Computed values

Crystal, Symmetry, Case, Method, Result
tetragonal Ba4CaSiOTe2, "I4/mcm, No. 140", -, r2SCAN+rVV10, magnetic moment per atom 0.0 μB/atom
monoclinic RbLa4InTe4, "C2/m, No. 12", -, r2SCAN+rVV10, mass per unit volume 5.72 g/cc; formation energy ΔEcp relative to the most competing phases 27 meV atom⁻¹; cohesive energy 4.59 eV per atom; D(EF) 0.30 per eV per atom
Cu2CdGe4S10, I-42d, -, DFT-r2SCAN, ΔEf -0.4 eV per atom
orthorhombic MgNb2O4, "Pbcn, No. 60", -, DFT-PBEsol, mean atomic volume 11 A^3/atom
orthorhombic BaPb2S3, "Immm, No. 71", "neutral sulfur vacancy defect, μ_S at the S-rich limit", r2SCAN+rVV10, E_form 3.1 eV
tetragonal Sc3Rh5B2(101) surface, "P4/mbm, No. 127", -, DFT-r2SCAN, surface energy 2.3 J m-2
Ca5V4O15, P1, -, DFT-r2SCAN, ΔEf -3.0 eV per atom
hexagonal Hf3SnN2, "P-6m2, No. 187", -, DFT-r2SCAN, ΔEf -1.3 eV per atom